Task: estimate the r²SCAN result for a Ga atom (neighbours O at 1.84, 1.86, 1.87 and 1.88 Å; nearest metal Zn at 2.97 Å; 4.47 Å from the defect) at an O vacancy (charge +1; the missing O was bonded to 1 Ga and 2 Zn; nearest metals Ga at 1.6 Å, Zn at 2.0 Å, Zn at 2.4 Å, Ga at 2.7 Å and Ga at 2.7 Å) in amorphous InGaZnO4 cooled from the melt at 270 K/ps (remark: not checked against measurements; a learned potential made the glass; this method's Ga and In couplings were 30 to 70% too small in two measured radicals; the isotropic part lacks core polarization; this form is never the stable one in HSE06).
Answer: isotropic ⁶⁹Ga hyperfine coupling 86.1 MHz, principal ⁶⁹Ga hyperfine value (smallest in size) 82.8 MHz, principal ⁶⁹Ga hyperfine value (middle in size) 83.4 MHz and principal ⁶⁹Ga hyperfine value (largest in size) 92.1 MHz

Task: estimate the rev-vdW-DF2 result for the reaction Cu(acac)* → Cu(CH3C(O)CHC(CH2)O)* + H* on Al-terminated θ-CuAl2(001) (acac: acetylacetonate) (remark: this method puts whole depositions too far uphill; the surface itself rearranges).
Answer: reaction energy (each species adsorbed separately) 0.48 eV

Q: What does r²SCAN give for carbon at the oxygen position in rhombohedral yttrium oxide fluoride (R-3m, no. 166)?
A: The distance from the C atom to its nearest neighbour, O (charge +6) is 1.28 Å, the displacement of the C atom from the lattice site (charge +6) is 1.95 Å, the distance from the C atom to its nearest neighbour, O (charge +4) is 1.31 Å, the displacement of the C atom from the lattice site (charge +4) is 1.10 Å, the distance from the C atom to its nearest neighbour, O (charge +2) is 1.35 Å and the displacement of the C atom from the lattice site (charge +2) is 0.30 Å.

Task: estimate the B3LYP-D4/C-PCM with no outer waters result for the uncharged aqueous species [Ni(C7H4O3)(H2O)4] (octahedral, triplet, ligand bound by 1 carboxyl O and 1 phenolic O; ligand, in any protonation state: salicylate).
Answer: highest harmonic wavenumber 3827 cm-1

Q: What does r²SCAN+rVV10 give for an antiparallel bilayer of HfS2 with its upper layer shifted 1/6 of the cell's long diagonal from AbC CbA stacking (sites lettered from the bottom, anions in capitals, AbC AcB is at 1/3) (remark: not checked against measurements)?
A: The energy relative to AbC AcB stacking is 37.01 meV per unit cell, the interlayer spacing between the facing atomic planes is 3.368 Å and the electrostatic potential step (vacuum above minus below) is 8.3 mV.

Task: estimate the CCSD(T)//ωB97X-D3(BJ) result for gaseous WF3 (name: tungsten trifluoride) (remark: not checked against measurements; includes a large, rough spin-orbit shift; a ground state's spin is unsure).
Answer: adiabatic ionization energy 8.51 eV

Q: What does r²SCAN+rVV10 give for one Cu ad-atom on Cu(111), θ_S = 1/4 (remark: the added element's arrangement is assumed)?
A: The distance to the nearest S atom (at its lowest site) is 2.21 Å, the height above the clean surface's outermost atom (at its lowest site) is 0.27 Å, the Bader charge (at its lowest site) is 0.44 e and the magnitude of its Hirshfeld spin moment (at its lowest site) is 0.00 μB.

Q: What does unimolecular rate theory on ωB97M(2)//PBE0-D3(BJ) give for gaseous RhH(CO)4 (10 Pa in 100 Pa of N2) (remark: the same calculation in ωB97M-V missed its lab check on main-group rates)?
A: The log10 of an upper bound on the total one-step unimolecular decomposition rate in s⁻¹ (100 °C) is 3.7, the log10 of an upper bound on the total one-step unimolecular decomposition rate in s⁻¹ (200 °C) is 5.2, the log10 of an upper bound on the total one-step unimolecular decomposition rate in s⁻¹ (300 °C) is 5.9 and the log10 of an upper bound on the total one-step unimolecular decomposition rate in s⁻¹ (400 °C) is 6.3.

Q: What does HSE give for Li on Y's site in cubic Y2O3 (Ia-3) (on the 8a site with 6 O neighbours at a mean 2.28 Å, with the pure elements as reservoirs) (remark: a hybrid suits this metal reservoir poorly; not checked against measurements)?
A: The formation energy with Fermi level in mid gap is 6.53 eV, the most stable charge with Fermi level in mid gap is -2 e and the formation energy with Fermi level at valence band top (charge -2) is 12.19 eV.

Task: estimate the ωB97M-V/C-PCM//B3LYP-D4 result for Si–Si bond cleavage by water in the Si cluster model SiH(SiH3)F-SiH3 in the aqueous phase (3 further explicit waters, in pure water, an alternative to the lowest path found, associative path) (remark: this method missed its lab check).
Answer: Gibbs energy barrier at 25 °C (largest rise from the reactants or any minimum reached first) 111.0 kJ/mol

Task: estimate the scalar-relativistic r²SCAN result for a two-atom system of uncharged Fe and In in free space (lowest electronic state found).
Answer: highest occupied orbital energy (0.3 Å apart) -6.18 eV, highest occupied orbital energy (0.35 Å apart) -2.53 eV, highest occupied orbital energy (0.4 Å apart) -5.24 eV, highest occupied orbital energy (0.45 Å apart) -5.77 eV, highest occupied orbital energy (0.5 Å apart) -5.65 eV and highest occupied orbital energy (0.6 Å apart) -4.99 eV

Q: What does HSE give for phosphorus at the oxygen position in alpha-quartz silicon(IV) oxide (P3221, no. 154) (net spin 0 μB at charge +5 and 1 μB at charge +4) (remark: it has rearranged away from the named sites; an unsure charge correction; one vibration describes it poorly; such values missed their lab check)?
A: The Huang Rhys factor (charge +5, from the geometry of charge +4) is 39, the effective phonon energy (charge +5, along the +5/+4 configuration coordinate) is 40 meV, the Huang Rhys factor (charge +4, from the geometry of charge +5) is 120, the effective phonon energy (charge +4, along the +5/+4 configuration coordinate) is 23 meV and the emission width at 0 K (electron capture at charge +5) is 0.67 eV.